Computed values

Ag3Al5 (space group #187) by WC (remark: doubtful) => DOS within ~0.2 eV of EF 0.341 states/eV per atom
BaPt3P (space group #99) by vdW-DF2 (remark: doubtful: it relaxed to a cell whose proportions differ from the given one's by over 8%) => DOS within ~0.2 eV of EF 0.578 states/eV per atom
ordered In0.5Ga0.5 (space group #227) by PBEsol+SOC => DOS within ~0.2 eV of EF 0.455 states/eV per atom
Hf4AuZnN2 (space group #187) by PBEsol+SOC => DOS within ~0.2 eV of EF 0.446 states/eV per atom
YAu4Ag2 (space group I4/mmm) by HSE12s => DOS within ~0.2 eV of EF 0.434 states/eV per atom
Hf3S2Se3Te (space group #156), under biaxial strain of -2.4% in the (0001) plane by HSE06+D3(BJ) => DOS within ~0.2 eV of EF 0.139 states/eV per atom, strain energy per atom 12.29 meV/atom, mean in-plane normal stress in the tension-positive convention -3.323 GPa
AlB2-type ZrB2 (space group #191), uniaxially strained by -2.4% along [1-100] by DFT-HSE06 => DOS within ~0.2 eV of EF 0.080 states/eV per atom, strain energy per atom 11.28 meV/atom, applied uniaxial stress (σ > 0 for tension) -14.99 GPa
VFeCoGe (space group #216), fixed VFeCoSi cell by DFT (LDA) => DOS within ~0.2 eV of EF 0.664 states/eV per atom, mean Fermi velocity ⟨vF⟩ 1.795 10⁵ m/s, spin polarization near the Fermi level 68.33 %, maximum local spin moment 0.949 μ_B
SrMgNiGa (space group R3m) by rVV10 => DOS within ~0.2 eV of EF 0.633 states/eV per atom, mean Fermi velocity ⟨vF⟩ 4.755 10⁵ m/s
NbVInC (space group #164) by DFT-HSE06 => DOS within ~0.2 eV of EF 0.442 states/eV per atom
Cu4BP (space group #123) by DFT-HSE06 => DOS within ~0.2 eV of EF 0.334 states/eV per atom
Co2HfSi2 (space group I4/mmm), +3.6% shear strain between [100] and [001] by HISS => DOS within ~0.2 eV of EF 0.258 states/eV per atom, strain energy per atom 7.706 meV/atom, shearing stress (τ) 5.363 GPa
LaYPd2Ga2 (space group #164), fixed LaScPd2Ga2 cell by DFT (LDA) => DOS within ~0.2 eV of EF 0.688 states/eV per atom
Zr2N (space group P-31m), on the lattice of Zr2O by DFT-HSE06 => DOS within ~0.2 eV of EF 0.591 states/eV per atom
WMoN (space group #129) by DFT-r2SCAN => DOS within ~0.2 eV of EF 0.395 states/eV per atom
InGeGaTe3 (space group #107), under biaxial strain of +2% in the (100) plane by DFT-r2SCAN (remark: doubtful: the average over energy may be far from the value at the Fermi level itself, and can even change the other way) => DOS within ~0.2 eV of EF 0.337 states/eV per atom
ordered Ge0.25Sn0.625Si0.125 (space group #35) by DFT-r2SCAN => DOS within ~0.2 eV of EF 0.073 states/eV per atom
ScNiCoIn (space group F-43m) by DFT-PBEsol => DOS within ~0.2 eV of EF 0.620 states/eV per atom, mean Fermi velocity ⟨vF⟩ 3.679 10⁵ m/s, spin polarization near the Fermi level -3.64 %, Voigt–Reuss–Hill shear modulus 61.01 GPa, Hill Young's modulus EH 159.0 GPa, c11 183.2 GPa
W6MoSn (space group Pm-3), on the lattice of Nb6MoSn by optB88-vdW (remark: doubtful) => DOS within ~0.2 eV of EF 0.682 states/eV per atom
YNi3Ag2 (space group #191) by HISS => DOS within ~0.2 eV of EF 0.388 states/eV per atom
TaAg2Cu3 (space group #99), 16 GPa by DFT (LDA) => DOS within ~0.2 eV of EF 0.459 states/eV per atom
Sn3Si6C (space group #44), under biaxial strain of +3% in the (001) plane by AM05 => DOS within ~0.2 eV of EF 0.163 states/eV per atom
RuCu8 (space group #139) by DFT-PBEsol => DOS within ~0.2 eV of EF 0.692 states/eV per atom
2H-NbS2 (space group #194), under biaxial strain of -1.2% in the (0001) plane by rVV10 => DOS within ~0.2 eV of EF 0.913 states/eV per atom, strain energy per atom 3.861 meV/atom, mean in-plane normal stress in the tension-positive convention -2.788 GPa